Simulation summary

Within r²SCAN, BaAgSF in P4/nmm, no. 129 is found to have a u_rms of F along c at 298 K of 0.115 Å and a root mean square atomic displacement (F, ⊥ c, 298 K) of 0.108 Å.

Within r²SCAN, Ca2TaWN5 in Cmc21, no. 36 is found to have a stiffness coefficient c44 of 63.2 GPa, a stiffness coefficient c55 of 41.4 GPa and a stiffness coefficient c66 of 80.8 GPa.

Within r2SCAN and r2SCAN+rVV10, LiBaP in P63/mmc, no. 194 is found to have an ε∞ of 7.47, an ε_ion of 15.9, a refractive index of 2.73, a refractive index anisotropy (Δn) of 0.211, a reflectivity below the band gap of 0.215 and an αel of 12.4 Å³ per formula unit.

Sc2TeSe2 in Immm, no. 71 was studied in r2SCAN with spin–orbit coupling (remark: The undoped crystal's own electrons and holes change the coefficient by 10 μV/K or more up to 10¹⁸ per cm³ at 900 K, and the second set's often at heavier doping and lower temperature too. Those values hang on the gap, and on giving electrons and holes the same relaxation time. r2SCAN usually makes a gap too narrow. HSE06 gives these bands a gap of 1.16 eV), where its thermopower of the undoped material at 600 K assuming DOS-proportional scattering equals 603 μV/K and its thermopower of the undoped material at 900 K assuming DOS-proportional scattering equals 393 μV/K.